aqueous-phase reaction between HF and Si(OH)₃(CH₂OH) forming CH₃OH and SiF(OH)₃, 1 M in pure H2O, no dissociation, no explicit solvent waters
functional: LC-ωPBE-D3(BJ)/SMD//B3LYP-D4
remark: checked against only a few measurements; the continuum hydrates HF too weakly
ΔG at 25 °C: -147.7 kJ/mol

amorphous In-Ga oxide (In:Ga = 3:1), O atom (neighbours In at 2.12 Å (which has 5 O), In at 2.17 Å (6 O), In at 2.17 Å (5 O)), defect-free, quenched sample 3
functional: r2SCAN ΔSCF
remark: not checked against measurements; a learned potential made the glass
ΔBE(O 1s) relative to the O mean in the defect-free film: -0.04 eV

clean Cu₂O(111) slab, vacancy left by removing a top Cu atom (originally bonded to 1 O) and putting 1 H in its place, 1.24 nm^2 surface supercell
functional: RPBE//r2SCAN+rVV10
remark: not checked against measurements; its electronic state is in doubt
change in energy once the other metal atoms can change sites: -0.61 eV

amorphous SiO2 with 4.1 OH per nm², reaction [C2F3O2]* + Ru(tmm)(CO)3 → [C2F3O2]Ru(tmm)(CO)2* + CO (Ru(tmm)(CO)3 = tricarbonyl(trimethylenemethane)ruthenium) at a full inhibitor layer of CF3COOH (bound by CF3COOH + OH* → C2O2F3* + H2O; 3.4 per nm²), less one molecule per cell,, 1.45 nm² cell
functional: HSE06-D3(BJ)//r2SCAN+rVV10
remark: not checked against measurements; one patch of a glass that a learned potential made; the slab has a lower form
reaction energy to the adsorbed products, relative to the separated reactants: 1.11 eV
E(separated products) − E(separated reactants): 1.30 eV

MoO₂Cl₂ adsorbed on Mo(110) already carrying 7.1 CH₃ adsorbates per square nanometre, cell cross-section 1.12 nm^2
functional: r2SCAN+rVV10//rev-vdW-DF2
remark: the same calculation in rev-vdW-DF2 missed its lab check on clean surfaces
adsorption energy ΔE_ads (exothermic negative): -3.36 eV

the reaction CH3NCCH2* → CH3N* + CH2C* on Ru/Si-terminated CsCl-type RuSi(110)
functional: optB88-vdW//rev-vdW-DF2
remark: the same calculation in rev-vdW-DF2 missed its lab check
transition-state energy relative to the adsorbed reactant: 0.93 eV
transition-state energy relative to the gas-phase reactant: -0.87 eV

polar orthorhombic (Pca21) ZrO2 with Ti on 3.12% of the cation sites, stress-free, one quasi-random Zr31TiO64 cell, uniform polarization reversal with oxygen crossing the cation planes, through Pbcm
functional: DFT-PBEsol
remark: the same calculation in r2SCAN+rVV10 missed its lab check; real films switch at far lower fields
intrinsic switching field from the maximum slope of the energy path, forward: 13.7 MV/cm
intrinsic Ec from the steepest slope of the path (backward): 13.7 MV/cm

reaction Ir(MeCp)(chd)* → Ir(chd)* + (MeCp)* on Ir(211), chd: 1,3-cyclohexadiene
functional: rev-vdW-DF2
remark: this method missed its lab check
transition-state energy relative to the adsorbed reactant: 0.85 eV
transition-state energy relative to the gas-phase reactant: -4.05 eV

Nb₂N (diniobium nitride) in P-31m, Mo substituting for Nb (MoNb)
functional: RPBE on r2SCAN geometries
remark: not checked against measurements
E_sol(Mo), μ_Mo = E_bulk(Mo), μ_Nb = E_bulk(Nb): 0.99 eV

sapphire (alumina), Au interstitial (Auᵢ), total magnetic moment 0 μB for q = +1 and 1 μB for q = 0, metastable configuration at q = 0
functional: HISS
remark: one charge is never the lowest (negative U); it has rearranged away from the named sites; this method missed its lab check
transition level ε(0/+) measured from the VBM: 8.13 eV
donor ionization energy (0/+): 1.32 eV

atomic H adlayer on Pt(111), cell cross-section 1.29 nm^2
functional: rev-vdW-DF2
work function Φ at 23.3 nm⁻²: 4.51 eV
average net Bader charge on each adsorbate at 23.3 nm^-2: 0.01 e

WSi₂ (tungsten disilicide) in I4/mmm, freestanding 2.27-nm-thick (110)-oriented thin film, 10-monolayer film, J ∥ [1-1-1], 300 K
functional: DFT (r2SCAN)
remark: not checked against measurements
width-normalized ballistic conductance: 7.66 G₀/nm
specific ballistic conductance Gb/A: 0.261 ×10¹⁵ S/m²
ballistic conductance per unit area relative to bulk: 1.71
electrical conductivity normalized to the bulk value for the same constant relaxation time: 0.882

aqueous Hf-O scission with HF₂⁻ as the etching species (Hf(OH)₃-OHf(OH)₃ cluster for HfO₂), 3 additional explicit water molecules, 1 M etchant, pathway in which the metal first binds the incoming group
functional: ωB97M-V/C-PCM//B3LYP-D4
remark: this method missed its lab check; the change with temperature is unreliable; the metal has fewer neighbors than in many solids, so may react far more easily than its film; the metal may hold too few waters; ωB97M-V's barriers on metals are below measured ones; forms with a further bridge, which can be much lower, were left out
log10 k (Eyring, per bond, k in s⁻¹, 80 °C, 1 M etchant): 5.0

Pd2Si in P-62m
functional: PBEsol on rescaled r2SCAN geometries
remark: not checked against measurements
bulk ballistic G/A along [1-210] (T = 300 K): 0.353 ×10¹⁵ S/m²

GaP (gallium phosphide) in F-43m, (110) antiphase boundary, after in-plane rigid-body translation from the ideal structure, 3% tensile strain normal to the plane, including work against the constant stress
functional: DFT (r2SCAN)
remark: not checked against measurements
planar fault energy: 570 mJ/m²

free-standing (100) film of 6 cation layers cut from body-centred tetragonal (P42/mnm) GaN, 2 H₂O adsorbed per side per 35 Å², (2×1) surface unit cell, indices of the 5.5 × 5.5 × 3.2 Å bulk cell
functional: r2SCAN+rVV10
remark: not checked against measurements; sensitive to the arrangement of H; the k-mesh can miss a band edge
energy from the valence band maximum to the vacuum level (average of both surfaces): 4.71 eV
Eea averaged over the two sides: 2.33 eV
theoretical band-gap energy (counting any surface states): 2.38 eV

product-complex minimum on the gas-phase potential energy surface for CH₃CH₂SH + Si(O)(OSiH₃)₃ → CH₃CHSH + Si(OH)(OSiH₃)₃, doublet; second reactant: a molecular model of a non-bridging oxygen, which is an Si-O radical; surface modeled: silica
functional: PW6B95-D3(BJ)//ωB97X-D3(BJ)
remark: not checked against measurements
enthalpy change from the free reactants at 298 K: -145.3 kJ/mol

unpassivated Rh(111) surface, reaction Cu(acac)2 → Cu(acac)* + acac* (dissociative adsorption), periodic surface cell, 0.99 nm²
functional: transition-state theory on rev-vdW-DF2//r2SCAN+rVV10
remark: r2SCAN+rVV10 missed its lab check on barriers; a higher saddle may lie on the way; crowded by its periodic images; its electronic state is in doubt; r2SCAN+rVV10's magnetism here may be an artefact; the saddle covers only a later part of the step
log10[k(100 °C)/s⁻¹], starting from the first state of the path: 6.4
log10[k(200 °C)/s⁻¹], starting from the first state of the path: 7.8
log10[k(300 °C)/s⁻¹], starting from the first state of the path: 8.6
log10[k(400 °C)/s⁻¹], starting from the first state of the path: 9.3

elementary step CH₃CH(CH)NCH* → CH₃CHCH* + HCN* on CoAl(110) with mixed Al/Co termination
functional: rev-vdW-DF2
remark: not checked against measurements
energy of reaction with all species adsorbed separately: -0.81 eV

reactant complex of the gas-phase ligand exchange Rh(CH2CHCHCH2)Cp + AlH3 → RhH(CH2CHCHCH2) + AlH2Cp, 2S+1 = 1
functional: PBE0-D3(BJ)//ωB97X-D3(BJ)
remark: not checked against measurements
enthalpy change from the free reactants at 298 K: -108.0 kJ/mol

gas-phase EI fragmentation C₂H₅Cl + e⁻ → [C₂H₅]⁺ + Cl + 2e⁻, parent molecule: chloroethane
functional: CCSD(T)//ωB97X-D3(BJ)
thermochemical onset at 0 K: 11.64 eV

AlN(10-10), with one NH2 on each top Al and one H on each top N, after adsorbing 2.2 HF per nm², reaction HF(g) → HF(surface, split or whole), 0.93 nm^2 surface supercell
functional: RPBE//r2SCAN+rVV10
remark: not checked against measurements
average reaction energy from zero to this coverage: -1.54 eV
mean energy change of the reaction on going from 1.1 nm⁻² to this coverage: -1.54 eV

interstitial Cl atom beneath the RuAl(100) surface with Al termination, 1.4 chlorine atoms per nm², in the most stable of the sites lying 2.15 to 4.3 Å under the surface
functional: rev-vdW-DF2
Cl local vibrational mode (LVM) frequency, lowest of three, host frozen: 371 cm-1
middle of three vibrational eigenfrequencies with only the Cl atom free to move: 371 cm-1
highest of the three vibrational frequencies of Cl (host atoms fixed): 374 cm-1

a Si vacancy with added H near the interface of SiO2 on the polar faces of 4H-SiC, 3.2 Å into the 4H-SiC from interface 1, the Si face, (0001), of 4H-SiC against SiO2
functional: DFT (r2SCAN)
remark: one site in one model; the defect moves or rebonds away from this site; the same calculation in HSE06 missed its lab check
defect level (+1/-1) above EV of 4H-SiC: 0.83 eV